Simulation summary

Compound; Symmetry; System; Method; Remark; Result; expt.
VBiTe; Pmn21, no. 31; -; BEEF-vdW; not the ground state; V/N 27 A^3/atom; -
L12 MnNi3; -; uniaxially strained by +2% along [110]; DFT (PBEsol); -; "DOS within ~0.2 eV of EF 1.131 states/eV per atom; average vF 2.379 10⁵ m/s; spin polarisation of the electronic states near the Fermi level 13.07 %; maximum atom-resolved spin moment 3.076 μB; E(ε) − E(0) 3.446 meV atom⁻¹; uniaxial stress (+ tensile, − compressive) 5.016 GPa"; unstrained MnNi3 (Pm-3m): ordered moment = 3.15 μB (for Mn, atomically ordered alloy, approximate value)
V2Ru3Zn; P4/mmm; -; HSE12; -; "C44 132.9 GPa; Hill-averaged Poisson ratio 0.271; vL (polycrystal) 6.650 km/s; polycrystalline transverse sound velocity 3.728 km/s; Debye temperature (elastic) 522.5 K"; -
AlBN2; P3m1; -; HSE06 hybrid DFT; -; computed minimum direct band gap 6.482 eV; -